DFT results

Task: estimate the r²SCAN with semicore states result for an O atom (bonded to 1 In, 1 Ga and 1 Zn at 1.81 to 2.10 Å) in amorphous InGaZnO4 (cooled at 270 K/ps) (defect-free, quenched sample 4) (remark: such values missed their lab check; a learned potential made the glass).
Answer: oxygen-17 quadrupolar coupling C_Q 3.30 MHz